Simulation summary

compound; symmetry; system; theory; remark; result
wurtz-stannite Cu2MnSiSe4; -; Ga substituting for Si (GaSi), 1 of 4 replaced; GGA-PBEsol; -; "net magnetic moment of the simulation cell (spin only) 19 μ_B; maximum atom-resolved spin moment 4.093 μ_B"
V4Rh; C2/m; -; r²SCAN; -; smallest interatomic separation 2.478 Å
Mg3Y2Lu2Co2; P2/m, No. 10; -; r²SCAN; -; cell volume per atom 23.1 A^3/atom
ordered Sc0.5Al0.5N; Pmc2_1, No. 26; Hg substituting for Al (HgAl), 1 of 8 replaced; GGA-PBEsol; doubtful: the moment doesn't fit the electron count, so bands are partly filled on this k-mesh; "net magnetic moment of the simulation cell (spin only) 0.726 μ_B; maximum atom-resolved spin moment 0.136 μ_B"
MoSCl3; P-1, No. 2; As substituting for S (AsS), 1 of 8 replaced; SevenNet-0+D3(BJ) (machine-learned potential); -; substitution energy E_sub 0.62 eV
Sn3As2S6; P-3, No. 147; -; r²SCAN; -; cell volume per atom 25.6 A^3/atom
Ni3Se4O10Cl2; C2/m, No. 12; Sb substituting for Se (SbSe), 1 of 8 replaced; r²SCAN; not the ground state; "net magnetic moment of the simulation cell (spin only) 11 μ_B; maximum atom-resolved spin moment 1.673 μ_B"
Ag9Cu9Al16In2; Cm, No. 8; pair in the close arrangement; r²SCAN; -; shortest In···In pair distance d_min 3.029 Å
tetragonal germanium dioxide; -; Se substituting for Ge (SeGe), 6.25% Se doping; HSE06; -; "a-axis lattice constant 4.427 Å; lattice constant c 2.881 Å; avg. dopant–NN distance (6 neighbors) 1.984 Å; volumetric strain based on volume per atom 1.520 %"
nickel dioxide (NiO2); -; Cl substituting for O (ClO) in a sheet, 1 of 24 replaced; r²SCAN; -; substitution energy E_sub 0.99 eV
Na2In2SiS6; Cc, No. 9; Se substituting for S (SeS) (site 1 of 6), 1 of 24 replaced; LDA; doubtful: it includes the strain energy of another functional's geometry; substitution energy E_sub 0.42 eV
Co2ZrSi2; I4/mmm, No. 139; Na substituting for Zr (NaZr), 1 of 5 replaced; PBEsol+DMFT; -; "maximum dynamically screened moment of a d shell in the paramagnetic state 0.094 μ_B; maximum instantaneous local moment of a d shell 1.355 μ_B"
Cu2In; Cmcm, No. 63; (001) surface plane, film 8.5 angstroms in thickness; HSE06; doubtful: it includes the strain energy of another functional's geometry; surface energy 0.91 J/m2
VSnS4; Imma, No. 74; (110) surface plane, film 7.4 angstroms in thickness; HSE06; -; theoretical E_gap 0.00 eV
Sn2Te2Se; -; Br substituting for Se in a sheet, 1 in 7; r2SCAN+rVV10; -; theoretical HOMO-LUMO gap 0.000 eV
Hf2Ru6C; Fm-3m, No. 225; neutral antisite Ru on the Hf sublattice (RuHf), 36 atoms per supercell; r²SCAN; -; "average nearest-neighbor outward relaxation at the defect site -0.081 Å; max. displacement of host atoms 0.081 Å"